Calculated properties

compound & system & theory & remark & result \\
\hline
the gas-phase oxidative addition Rh(acac)(cod) + SiH2Cl2 → Rh(SiH2Cl)(acac)(cod)Cl & acac: acetylacetonate, cod: 1,5-cyclooctadiene & r2SCAN-D4//ωB97X-D3(BJ) & the same calculation in ωB97M-V missed its lab check on transition metals' reaction enthalpies; a species has a lower, rearranged form & enthalpy of reaction at 298 K 17.1 kJ/mol \\
formation of CpNiH and GeH$_{3}$CH$_{2}$CHCH$_{2}$ from CpNi(allyl) and GeH$_{4}$ by gas-phase ligand exchange & - & ωB97M-V//ωB97X-D3(BJ) & not checked against measurements & enthalpy of reaction at 298 K 105.1 kJ/mol; Gibbs free energy of reaction at 100 °C and 1 bar 77.7 kJ/mol; Gibbs free energy of reaction at 200 °C and 1 bar 70.4 kJ/mol; Gibbs free energy of reaction at 300 °C and 1 bar 63.1 kJ/mol; Gibbs free energy of reaction at 400 °C and 1 bar 55.8 kJ/mol \\
vapor-phase conversion of Ga(CH$_{3}$)$_{2}$F and Al(CH$_{3}$)$_{3}$ into Ga(CH$_{3}$)$_{3}$ and Al(CH$_{3}$)$_{2}$F by exchange of ligands & - & r2SCAN-D4//ωB97X-D3(BJ) & not checked against measurements & enthalpy of reaction at 298 K -68.3 kJ/mol \\
the gas-phase ligand exchange MoI4 + SiH2Cl2 → MoHI3 + SiHCl2I & - & ωB97M-V//ωB97X-D3(BJ) & not checked against measurements & enthalpy of reaction at 298 K 43.3 kJ/mol; Gibbs free energy of reaction at 100 °C and 1 bar 31.6 kJ/mol; Gibbs free energy of reaction at 200 °C and 1 bar 27.7 kJ/mol; Gibbs free energy of reaction at 300 °C and 1 bar 23.5 kJ/mol; Gibbs free energy of reaction at 400 °C and 1 bar 19.2 kJ/mol \\
reaction of TaF$_{5}$ with CH$_{3}$CH$_{2}$OH to form Ta(CH$_{3}$CH$_{2}$O)F$_{4}$ and HF in the gas phase & - & r2SCAN-D4//ωB97X-D3(BJ) & the same calculation in ωB97M-V missed its lab check on transition metals' reaction enthalpies & enthalpy of reaction at 298 K 10.0 kJ/mol \\
gas-phase oxidative addition TaHCp2 + HI → TaH2Cp2I & - & PBE0-D3(BJ)//ωB97X-D3(BJ) & the same calculation in ωB97M-V missed its lab check on transition metals' reaction enthalpies; strong spin-orbit coupling is left out & enthalpy of reaction at 298 K -218.3 kJ/mol \\
gas-phase metathesis of Pt(CH$_{2}$CHCH$_{2}$)$_{2}$ with SiH$_{3}$N(CH$_{3}$)$_{2}$ yielding Pt(CH$_{2}$CHCH$_{2}$)(N(CH$_{3}$)$_{2}$) and SiH$_{3}$CH$_{2}$CHCH$_{2}$ & - & PW6B95-D3(BJ)//ωB97X-D3(BJ) & not checked against measurements & enthalpy of reaction at 298 K 92.0 kJ/mol \\
vapor-phase conversion of GeH$_{2}$(CH$_{3}$)$_{2}$ and Al(CH$_{3}$)$_{3}$ into GeH(CH$_{3}$)$_{3}$ and AlH(CH$_{3}$)$_{2}$ by exchange of ligands & - & PW6B95-D3(BJ)//ωB97X-D3(BJ) & not checked against measurements & enthalpy of reaction at 298 K 13.3 kJ/mol \\
formation of RuH(CH$_{2}$CHCH$_{2}$)$_{2}$(CH$_{3}$O) from Ru(CH$_{2}$CHCH$_{2}$)$_{2}$ and CH$_{3}$OH by gas-phase oxidative addition & - & r2SCAN-D4//ωB97X-D3(BJ) & the same calculation in ωB97M-V missed its lab check on transition metals' reaction enthalpies & enthalpy of reaction at 298 K -73.1 kJ/mol \\
gas-phase OA reaction Ir(C$_{2}$H$_{4}$)(acac) + CH$_{3}$CH$_{2}$I → Ir(C$_{2}$H$_{4}$)(C$_{2}$H$_{5}$)(acac)I & acac: acetylacetonate & PBE0-D3(BJ)//ωB97X-D3(BJ) & the same calculation in ωB97M-V missed its lab check on transition metals' reaction enthalpies & enthalpy of reaction at 298 K -222.1 kJ/mol \\
bimolecular gas-phase exchange RhCl(PF₃)₂ + SiH(CH₃)₃ → RhH(PF₃)₂ + SiCl(CH₃)₃ & - & CCSD(T)//ωB97X-D3(BJ) & not checked against measurements & enthalpy of reaction at 298 K -12.1 kJ/mol \\
reaction of GeCl$_{3}$NH$_{2}$ with NH$_{3}$ to form GeCl$_{2}$(NH$_{2}$)$_{2}$ and HCl in the gas phase & - & CCSD(T)//ωB97X-D3(BJ) & - & enthalpy of reaction at 298 K 33.2 kJ/mol \\
gas-phase oxidative addition Ir(MeCp) + SiHCl3 → IrH(SiCl3)(MeCp) & - & r2SCAN-D4//ωB97X-D3(BJ) & the same calculation in ωB97M-V missed its lab check on transition metals' reaction enthalpies; strong spin-orbit coupling is left out; an atom bridges the metal and another atom in the product & enthalpy of reaction at 298 K -363.5 kJ/mol \\
reaction of Ru(NH$_{2}$)$_{2}$F$_{3}$ with NH$_{3}$ to form Ru(NH$_{2}$)$_{3}$F$_{2}$ and HF in the gas phase & - & ωB97M-V//ωB97X-D3(BJ) & this method missed its lab check on transition metals' reaction enthalpies & enthalpy of reaction at 298 K -1.2 kJ/mol; Gibbs free energy of reaction at 100 °C and 1 bar -2.9 kJ/mol; Gibbs free energy of reaction at 200 °C and 1 bar -3.4 kJ/mol; Gibbs free energy of reaction at 300 °C and 1 bar -4.1 kJ/mol; Gibbs free energy of reaction at 400 °C and 1 bar -5.0 kJ/mol \\
addition reaction VOCl$_{3}$ + BCl$_{3}$ → V(BCl$_{2}$O)Cl$_{4}$ in the gas phase & - & PBE0-D3(BJ)//ωB97X-D3(BJ) & not checked against measurements & enthalpy of reaction at 298 K 32.1 kJ/mol \\
gas-phase abstraction Ru(PhEt)(chd) + F → Ru(cyclo[CH2CHCHCHCHCH])(PhEt) + HF & PhEt: ethylbenzene, chd: 1,3-cyclohexadiene & r2SCAN-D4//ωB97X-D3(BJ) & the same calculation in ωB97M-V missed its lab check on transition metals' reaction enthalpies & enthalpy of reaction at 298 K -210.9 kJ/mol \\
bimolecular gas-phase abstraction step Cl + RhH(CO)$_{4}$ → Rh(CO)$_{4}$ + HCl & - & CCSD(T)//ωB97X-D3(BJ) & the same calculation in ωB97M-V missed its lab check on transition metals' reaction enthalpies & enthalpy of reaction at 298 K -134.9 kJ/mol \\
formation of RuH(CH$_{2}$CHCH$_{2}$)$_{2}$Cl from Ru(CH$_{2}$CHCH$_{2}$)$_{2}$ and HCl by gas-phase oxidative addition & - & r2SCAN-D4//ωB97X-D3(BJ) & the same calculation in ωB97M-V missed its lab check on transition metals' reaction enthalpies; a species has a lower, rearranged form & enthalpy of reaction at 298 K -149.9 kJ/mol \\
vapor-phase conversion of GeH(CH$_{3}$)$_{3}$ and Al(CH$_{3}$)$_{3}$ into Ge(CH$_{3}$)$_{4}$ and AlH(CH$_{3}$)$_{2}$ by exchange of ligands & - & r2SCAN-D4//ωB97X-D3(BJ) & not checked against measurements & enthalpy of reaction at 298 K 13.2 kJ/mol \\
gas-phase insertion ScCp2Cl + SiH2 → Sc(SiH2Cl)Cp2 & - & r2SCAN-D4//ωB97X-D3(BJ) & the same calculation in ωB97M-V missed its lab check on transition metals' reaction enthalpies; the bond is only partly broken in the product & enthalpy of reaction at 298 K -185.4 kJ/mol \\
vapor-phase conversion of Ti(CH$_{3}$)Cl$_{3}$ and BCl$_{3}$ into TiCl$_{4}$ and BCl$_{2}$CH$_{3}$ by exchange of ligands & - & CCSD(T)//ωB97X-D3(BJ) & not checked against measurements & enthalpy of reaction at 298 K -96.8 kJ/mol \\
vapor-phase conversion of InH$_{2}$Cl and BH$_{3}$ into InH$_{3}$ and BH$_{2}$Cl by exchange of ligands & - & PW6B95-D3(BJ)//ωB97X-D3(BJ) & not checked against measurements & enthalpy of reaction at 298 K 25.2 kJ/mol \\
protolytic ligand substitution of NbI₅(g) with (CH₃)₂NNH₂(g) that produces Nb(CH₃N(CH₃)NH)I4(g) and releases HI(g) & - & PBE0-D3(BJ)//ωB97X-D3(BJ) & the same calculation in ωB97M-V missed its lab check on transition metals' reaction enthalpies & enthalpy of reaction at 298 K -38.2 kJ/mol \\
the gas-phase silylation Nb(CH3)3Cl2 + Si2H6 → Nb(SiH3)(CH3)2Cl2 + SiH3CH3 & - & r2SCAN-D4//ωB97X-D3(BJ) & not checked against measurements & enthalpy of reaction at 298 K -3.5 kJ/mol \\
reaction of Ta(CH$_{3}$O)$_{5}$ with HCl to form Ta(CH$_{3}$O)$_{4}$Cl and CH$_{3}$OH in the gas phase & - & ωB97M-V//ωB97X-D3(BJ) & this method missed its lab check on transition metals' reaction enthalpies & enthalpy of reaction at 298 K -28.4 kJ/mol; Gibbs free energy of reaction at 100 °C and 1 bar -32.5 kJ/mol; Gibbs free energy of reaction at 200 °C and 1 bar -33.9 kJ/mol; Gibbs free energy of reaction at 300 °C and 1 bar -35.2 kJ/mol; Gibbs free energy of reaction at 400 °C and 1 bar -36.5 kJ/mol \\
bimolecular gas-phase abstraction step O + W(CH$_{3}$)$_{6}$ → W(CH$_{2}$)(CH$_{3}$)$_{5}$ + OH & - & r2SCAN-D4//ωB97X-D3(BJ) & the same calculation in ωB97M-V missed its lab check on transition metals' reaction enthalpies; a species has a lower, rearranged form & enthalpy of reaction at 298 K -48.9 kJ/mol \\
reaction of ScCl$_{2}$I with HI to form ScClI$_{2}$ and HCl in the gas phase & - & ωB97M-V//ωB97X-D3(BJ) & this method missed its lab check on transition metals' reaction enthalpies & enthalpy of reaction at 298 K 13.9 kJ/mol; Gibbs free energy of reaction at 100 °C and 1 bar 15.4 kJ/mol; Gibbs free energy of reaction at 200 °C and 1 bar 16.0 kJ/mol; Gibbs free energy of reaction at 300 °C and 1 bar 16.6 kJ/mol; Gibbs free energy of reaction at 400 °C and 1 bar 17.2 kJ/mol \\
the gas-phase abstraction Ir(acac)(CO)2 + O → Ir(CH3C(O)CHC(CH2)O)(CO)2 + OH & acac: acetylacetonate & r2SCAN-D4//ωB97X-D3(BJ) & the same calculation in ωB97M-V missed its lab check on transition metals' reaction enthalpies & enthalpy of reaction at 298 K -64.3 kJ/mol \\
reaction of BBr$_{3}$ with (CH$_{3}$)$_{3}$CNH$_{2}$ to form BBr$_{2}$NHC(CH$_{3}$)$_{3}$ and HBr in the gas phase & - & r2SCAN-D4//ωB97X-D3(BJ) & - & enthalpy of reaction at 298 K -64.9 kJ/mol \\
reaction of Pt(acac)2 with SiH$_{2}$I$_{2}$ in the gas phase to give Pt(acac)I and SiH$_{2}$IOC(CH$_{3}$)(CHC(CH$_{3}$)(O)) & acac: acetylacetonate & PBE0-D3(BJ)//ωB97X-D3(BJ) & not checked against measurements & enthalpy of reaction at 298 K 81.4 kJ/mol \\
reaction of PtF$_{6}$ with HI to form PtF$_{5}$I and HF in the gas phase & - & CCSD(T)//ωB97X-D3(BJ) & the same calculation in ωB97M-V missed its lab check on transition metals' reaction enthalpies; strong spin-orbit coupling is left out & enthalpy of reaction at 298 K -214.7 kJ/mol \\
gas-phase abstraction Pt(CH3)2(cod) + Br → Pt(CH2)(CH3)(cod) + HBr & cod: 1,5-cyclooctadiene & PW6B95-D3(BJ)//ωB97X-D3(BJ) & the same calculation in ωB97M-V missed its lab check on transition metals' reaction enthalpies & enthalpy of reaction at 298 K 39.1 kJ/mol \\